Crystal; Symmetry; Method; Volume per atom [Å3/atom]
Li2NaInCl6; R3; DFT (LDA); 20